1. amorphous In-Ga-Zn-O (In:Ga:Zn = 2:1:2), Zn atom (bonded to 4 O; 2.63 Å from the defect) at interstitial H (charge -1; as a hydroxyl; nearest metals Zn at 2.4 Å, Zn at 2.4 Å, Zn at 2.6 Å, In at 2.9 Å and In at 3.0 Å): LAK on r²SCAN geometries (remark: such values missed their lab check; a learned potential made the glass; it may ionize in a larger cell; metals trap two of the electrons, and in HSE06 such forms are almost never as stable as charge +1; includes a lasting rearrangement of the glass) quadrupole coupling C_Q of ⁶⁷Zn -12.0 MHz
2. wurtzite GaN with Sb on 4.17% of the cation sites, stress-free, one quasi-random Ga46Sb2N48 cell: HSE06 (remark: this method missed its lab check) computed band gap (counting any defect levels) 1.6 eV
3. Ru5/Co(0001), lowest heaped or upright form: RPBE shortest Ru-Ru distance within the cluster 2.40 Å, shortest distance to a surface Co atom 2.43 Å, net Bader charge on the cluster -0.13 e, net Hirshfeld spin moment on the cluster 0.2 μB, adhesion energy against the free cluster frozen in this shape (positive if bound) 8.77 eV
4. tetragonal IrO2 (P4_2/mnm), interstitial H (H_i) diffusion, no tunneling, in the fastest direction, along [001], under 1 bar of H2, as if the solution stayed dilute and no compound formed: RPBE + harmonic transition-state theory on rescaled r²SCAN geometries and vibrations (remark: not checked against measurements) log10 of the permeability in atoms/(m s) (100 °C) 3.6, log10 of the permeability in atoms/(m s) (400 °C) 10.7, log10 of the permeability in atoms/(m s) (800 °C) 14.0
5. tetragonal Ta3B2 (P4/mbm): HSE06 (remark: not checked against measurements) product ρλ of resistivity and mean free path (constant mean free path, along a) 18.7 ×10⁻¹⁶ Ω m², product ρλ of resistivity and mean free path (constant mean free path, along c) 11.8 ×10⁻¹⁶ Ω m², product ρλ of resistivity and mean free path (constant mean free path, averaged over directions) 15.6 ×10⁻¹⁶ Ω m²
6. amorphous HfO2 between TiN(001) electrodes with 5.2 more O per nm², Hf atom (bonded to 7 O at 2.05 to 2.40 Å; 2.5 Å from the defect's centre; 3.5 Å into the amorphous HfO2 from the electrode's outer plane) at an O vacancy (2.1 Å into the amorphous HfO2 from the electrode's outer plane) in a stack: PBEsol ΔSCF on r²SCAN geometries (remark: atoms' shifts narrowly missed their lab check; one small model of the interface; the stack has a lower, rebuilt form; the oxide's binding energies are probably too high) difference of the Hf 4f binding energy from that of gaseous HfF4 (the solid's counted from the Fermi level, and the gas's from the vacuum level) -8.30 eV
7. amorphous In-Ga-Zn-O (In:Ga:Zn = 1:1:4), Zn atom (neighbours O at 1.90, 1.92, 1.94 and 2.12 Å; nearest metal Zn at 2.66 Å; 3.96 Å from the defect) at interstitial H (charge 0; as H on metal; nearest metals Zn at 1.7 Å, Zn at 2.0 Å, Zn at 3.0 Å, Zn at 3.2 Å and In at 3.3 Å): r2SCAN (remark: a learned potential made the glass; the structure isn't a minimum in HSE06; this form is never the stable one in HSE06) net s spin on the atom (in its PAW sphere) -0.002 electrons, net p spin on the atom (in its PAW sphere) -0.001 electrons, net d spin on the atom (in its PAW sphere) 0.008 electrons
8. diamond cubic Si (Fd-3m), Bi on Si's site next to interstitial F, charge 0, C3v symmetry: RPBE at r²SCAN's lattice bond length F-Si (at the defect, 64-site cell, one k-point) 1.759 Å
9. amorphous In-Ga-Zn oxide (In:Ga:Zn = 5:1:3), In atom (with a share of the trapped electrons; neighbours O at 2.11, 2.23, 2.27 and 2.43 Å; nearest metal In at 2.82 Å; 4.17 Å from the defect) at interstitial H (charge -1; as a hydroxyl; nearest metals In at 2.4 Å, In at 2.6 Å, In at 2.6 Å, Ga at 2.7 Å and In at 3.0 Å): LAK on r²SCAN geometries (remark: such values missed their lab check, which had only other elements; a learned potential made the glass; the structure isn't a minimum in HSE06; it may ionize in a larger cell; metals trap two of the electrons, and in HSE06 such forms are almost never as stable as charge +1) quadrupole coupling C_Q of ¹¹⁵In -314 MHz, field-gradient asymmetry η 0.18
10. Ca3TlN (Pm-3m), r2SCAN structure: LAK ballistic conductance per area (across the (001) plane) 0.331 ×10¹⁵ S/m², ballistic conductance per area (across the (110) plane) 0.430 ×10¹⁵ S/m², ballistic conductance per area (across the (111) plane) 0.496 ×10¹⁵ S/m²
11. gas-phase DEA reaction GeF2Cl2 + e⁻ → GeF2Cl + Cl⁻: r²SCAN-D4//ωB97X-D3(BJ) (remark: not checked against measurements) thermochemical threshold energy at 0 K 0.28 eV
12. SiO2 (amorphous, surface OH: 4.1 nm⁻²), band of the Si-O stretch of OH bonded to Si (mixed with the motion of the slab's own bonds; bend of OH bonded to Si; one mode per cell) at the reacting site after the step O-H* + Si2Cl6 → O-Si(SiCl3)Cl2* + HCl (SiCl3 = trichlorosilyl), 1.5 nm² cell: r²SCAN+rVV10 (remark: not checked against measurements; one small patch, and a learned potential made the glass; the product may have lower forms; less sure, as it couples to atoms that were held) infrared intensity (per cell, field normal to the surface) 3.0 km/mol
13. WO2Cl(ads) → WO2(ads) + Cl(ads) on Si-terminated tetragonal WSi2(112): rev-vdW-DF2 (remark: this method missed its lab check; the saddle has no imaginary mode on a rigid slab; the surface itself rearranges) activation barrier from the adsorbed reactant 0.35 eV
14. low-density non-crystalline InGaZnO4 (mass density 5.24 g/cm³), Ga atom (bonded to 4 O at 1.83 to 1.90 Å), defect-free, quenched sample 5: HSE06 on r²SCAN geometries (remark: such values missed their lab check; a learned potential made the glass) quadrupole coupling C_Q of ⁷¹Ga 12.3 MHz
15. P replacing Al at the coincidence heterointerface of NiAl(110) and the Ta-terminated (0001) face of WC-prototype TaN, one solute atom per 1.51 nm², matched at 13:20 surface cells, rotated by 16.1°, TaN strained by 1.5% and -0.6%: PBEsol (remark: the same calculation in r2SCAN missed its lab check; an idealized interface, with no sites tried inside the TaN; the conductor would break within itself first) Rice-Wang change in the work of separation per solute atom (negative if embrittling) (solute on the TaN fracture surface) 0.81 eV
16. gaseous YCp2(iPr): PBE0-D3(BJ) dipole moment 0.90 D, HOMO energy -5.34 eV, computed HOMO-LUMO gap 4.22 eV, zero-point energy 678.1 kJ/mol, standard entropy at 298 K 519 J/(mol K), harmonic wavenumber of the strongest infrared band 792 cm-1
17. Ge-I, Al substitutional complexed with an As substitutional, at the measured lattice, charge 0, atom: Al with 3 Ge at 2.44 to 2.45 Å and 1 As at 2.48 Å, part of the defect: r²SCAN ΔSCF (remark: such values missed their lab check, which had only other elements; one k-point can split like atoms by about 0.3 eV) core-level Al 2p binding-energy shift (relative to Al on Ge's site at charge -1) 0.62 eV, initial-state part of the Al 2p shift (relative to Al on Ge's site at charge -1) 0.59 eV, final-state (screening) part of the Al 2p shift (relative to Al on Ge's site at charge -1) 0.03 eV
18. amorphous In-Ga-Zn-O (In:Ga:Zn = 2:1:1), O atom (bonded to 2 In, 1 Ga and 1 Zn; 3.33 Å from the defect) at an O vacancy holding one H (charge -1; as H on metal; the missing O was bonded to 3 In and 1 Zn; nearest metals Ga at 1.6 Å, In at 1.7 Å, In at 2.4 Å, Zn at 3.0 Å and In at 3.6 Å): r2SCAN (remark: not checked against measurements; a learned potential made the glass; metals trap two of the electrons, and in HSE06 such forms are almost never as stable as charge +1; without the cell's charged background, about 0.2 eV higher per unit of positive charge; with the core hole its sign may differ) initial-state O 1s binding-energy shift (relative to its element's mean in the defect-free film) 0.83 eV, initial-state O 1s binding-energy shift (relative to the same atom without the defect) 0.24 eV
19. the gas-phase dissociation Al(SiMe3)Cl → Al(SiMe3) + Cl: r²SCAN-D4//ωB97X-D3(BJ) (remark: not checked against measurements) bond dissociation energy at 0 K 4.37 eV
20. gaseous BBr3(PMe3)⁺, doublet, cation of: tribromo(trimethylphosphine)boron: ωB97X-D3(BJ) largest Br-B-P angle 112 degrees
21. 2×1-reconstructed Si(001) with all other surface sites terminated by Cl, reaction Br* + H* → HBr(g) (recombinative desorption) at the two atoms of one dimer (Ge-Br and Ge-H), 2.36 nm² cell: r²SCAN+rVV10 (remark: its k-points omit Γ, so the gap may be too wide) lowest unoccupied level of the slab (after the step, with any gaseous product gone, relative to vacuum) -4.98 eV
22. reaction CrS⁻(g) → Cr(g) + S⁻(g): ωB97M-V//ωB97X-D3(BJ) (remark: not checked against measurements) dissociation energy at 0 K 2.64 eV
23. (10-10) 180° domain wall in wurtzite Al0.833Sc0.167N, the zigzag inversion boundary IDB*, one random arrangement of 216 sites: LDA on r²SCAN+rVV10 geometries (remark: not checked against measurements) wall energy 208 mJ/m², mean barrier for the wall to move one step, held flat 443 mJ/m²
24. the gas-phase dissociation TaO(OH) → TaO + OH: PBE0-D3(BJ)//ωB97X-D3(BJ) (remark: not checked against measurements) bond dissociation energy at 0 K 5.05 eV